Within BEEF-vdW on rescaled rev-vdW-DF2 geometries, the surface-bound Si atom on the Al-terminated NiAl(100) slab (1.5 Si atoms per nm², energetically preferred site) (remark: the same calculation in rev-vdW-DF2 missed its lab check on pure metals; the clean slab may be magnetic) is found to have an E_ads(Si) with μ_Si from bulk Si, negative if exothermic of -0.88 eV. Within ωB97M-V/SMD//B3LYP-D4, the aqueous reaction HF + Al(NH2)2(NH3)(NHAl(NH2)2(NH3)) → AlF(NH2)2(NH3) + Al(NH2)3(NH3) (undissociated molecules at 1 mol/L in pure water, no explicit solvent) (remark: checked against only a few measurements; the continuum hydrates HF too weakly) is found to have a ΔG at 25 °C of -115.7 kJ/mol and an electronic energy difference ΔEel (products minus reactants) of -98.3 kJ/mol. Within r2SCAN meta-GGA, Co diffusion along the coincidence interface of Ru(0001) with Si-terminated 3C-SiC(111) (near-coincidence 4:3 cell, rotated through 30°, SiC layer under 1.4% and 1.4% in-plane strain) (remark: this method missed its lab check; an idealized interface) is found to have a Co–V pair migration energy along [2-1-10] (Ru sites) of 1.70 eV, a Co–V pair migration energy along [01-10] (Ru sites) of 1.70 eV, an energy barrier for Co interstitial or interstitialcy migration along [2-1-10] of 1.06 eV and an energy barrier for Co interstitial or interstitialcy migration along [01-10] of 1.06 eV. Within r2SCAN+rVV10, an N atom (in Cl3H5HfN3Ti; bonded to 2 H, Ti and Hf) of the adsorbed product of the step Hf-N-H* + TiCl4 → Hf-N-TiCl3* + HCl (earlier: HfCl4 binds at N-H and loses Cl as HCl, then NH3 replaces the grafted group's Cl with NH2, releasing HCl (three times)) on β-Si3N4 (0001) with surface densities of 6.0 nm⁻² for NH2 and 6.0 nm⁻² for NH (θ = 0.67 nm⁻²) (remark: the product may have lower forms) is found to have a shortest N–H bond of 1.01 Å, a longest N–H bond of 1.02 Å, a N-Ti bond distance of 2.09 Å, a N-Hf bond distance of 2.23 Å and a z − z(top heavy atom of the adsorbate-free surface) of 1.9 Å. Within transition-state theory on r2SCAN+rVV10, the ligand transfer F* + GaCl3 → Cl* + GaFCl2, which hands Cl to a top In atom (originally bonded to 6 F) on (01-12) InF3 surface (lateral cell area of 1.17 nm²) (remark: this method missed its lab check on barriers; a higher saddle may lie on the way; the products lie above the transition state) is found to have a log10 k_ads→TS (s⁻¹) at 150 °C, adsorbed state as reactant of 2.9, a log10 k_ads→TS (s⁻¹) at 250 °C, adsorbed state as reactant of 4.6 and a log10 k_ads→TS (s⁻¹) at 350 °C, adsorbed state as reactant of 5.8. Within PBEsol ΔSCF on r2SCAN+rVV10 geometries, an N atom (in C4H13MoN2O; bonded to 2 C and Mo; one of 2 alike) of the adsorbed product of the step O-Mo(NMe2)3* + H2O → O-Mo(NMe2)2(OH)* + HNMe2 (earlier: Mo(NMe2)4 binds at O-H and loses NMe2 as HNMe2) on α-cristobalite SiO2(101) with 4.9 single silanols per nm² (coverage 0.61 per nm²) (remark: its lab check passed, but had no case like this; not fully relaxed in its magnetic state; the product may have lower forms) is found to have a binding energy Eb of the nitrogen 1s level with respect to the vacuum level of the surface without adsorbates (calibrated to one measured line) of 404.01 eV. Within DD-PBE0 on r2SCAN geometries, an extra Y atom in OSG (SiCOH) with a methyl group on every Si (EF = (E_VBM + E_CBM)/2) (remark: not checked against measurements; the glass is a bond-switching model; a higher charge may be more stable) is found to have a lowest-energy charge state of 1 e. Within r2SCAN meta-GGA, a complex of B substituting for Ga and an As-on-Ga antisite in zinc-blende GaAs in F-43m (charge +1, Cs symmetry, local vibrational mode: the 3rd highest of 3) is found to have a fractional contribution of the defect's boron atom to the kinetic energy of the mode of 0.93, a modal KE fraction (As neighbour, 2.16 Å from defect B) of 0.03, a modal KE fraction (As neighbour, 2.15 Å from defect B) of 0.02 and an angle between ⟨110⟩ and the displacement of the defect B atom of 3 degrees. Co substituting for Al in corundum (Al2O3) (charge -1, spin 3/2, about C3 symmetry, nucleus: Al with 6 O at 1.86 to 1.98 Å, 3.44 Å from the atom with the most spin, mean of 3 alike) was studied in r2SCAN on HSE06 geometries (remark: the isotropic part lacks core polarization), where its ²⁷Al Fermi contact coupling A_iso equals 0.83 MHz and its ²⁷Al anisotropic hyperfine constant b (A∥ = a + 2b) equals 0.53 MHz. Within DD-PBE0 on HSE06 geometries, a complex of Si substituting for Zr and Ga substituting for Zr in m-ZrO2 (charge 0, spin 1/2, about C1 symmetry, nucleus: O with 4 Zr at 2.15 to 2.36 Å, 2.51 Å from the atom with the most spin) (remark: a lower, rearranged state exists) is found to have an a_iso(¹⁷O) of -12.6 MHz, a ¹⁷O dipolar hyperfine coupling T (A∥ = a_iso + 2T) of -6.55 MHz, an eQV_zz/h at the ¹⁷O nucleus of -0.84 MHz and a spin density integrated over the atom's Voronoi cell of 0.037 electrons. Ca/Ge co-substituted GaN in the layered hexagonal phase, kept flat, with cation-site fractions of 25% and 25%, respectively (zero pressure, one Ga24Ca12Ge12N48 SQS) was studied in r2SCAN+rVV10, where its V per cation equals 24.55 Å³ and its c/a equals 1.337. Within RPBE, Nb cluster with 5 atoms on Mo(110) (adsorbed without reacting with the surface) (remark: the same calculation in r2SCAN+rVV10 missed its lab check) is found to have an energy change on going from the flat-lying to the heaped or upright form of 1.13 eV. An O atom (bonded to 1 Ga and 2 Zn; to 2 Ga and 2 Zn without the defect; 2.59 Å from the defect) at an O vacancy with one H 3.9 Å away (charge -1; as H on metal; the missing O was bonded to 2 Ga and 2 Zn; the metals nearest to the vacant site are Ga at 1.4 Å, Ga at 1.7 Å, Ga at 2.1 Å, Ga at 3.0 Å and Ga at 3.6 Å) in a-Ga-Zn-O (cation ratio Ga:Zn = 5:1) was studied in LAK on r2SCAN geometries (remark: such values missed their lab check; a learned potential made the glass; metals trap two of the electrons), where its NQCC C_Q for ¹⁷O equals 4.77 MHz. H2O2/hydroxylated β-Ga2O3(010) with terminal and bridging OH coverages of 5.8 and 5.8 nm⁻² respectively (0.73 intact molecules per nm²) was studied in r2SCAN+rVV10, where its sum of the net atomic Bader charges over the adsorbate equals -0.02 e and its E_vac(after adsorption) − E_vac(before adsorption) equals 0.13 eV. An In atom (bonded to 5 O at 2.03 to 2.48 Å) in amorphous phase of In-Ga-Zn-O with 1:1:4 cation stoichiometry (defect-free quenched configuration #6) was studied in r2SCAN meta-GGA (remark: such values missed their lab check, which had only other elements; a learned potential made the glass), where its ¹¹⁵In quadrupolar coupling constant C_Q equals -271 MHz and its asymmetry parameter η of the electric field gradient tensor equals 0.09. Within r2SCAN-D4/SMD//B3LYP-D4, the solution-phase reaction H3PO4 + SiH2(OH)(GeH3) → H2O + P(O)(OH)2(OSiH2GeH3) (solvent: water) (1 M undissociated species in pure water, implicit solvent only) (remark: checked against only a few measurements) is found to have a ΔG at 25 °C of 6.8 kJ/mol.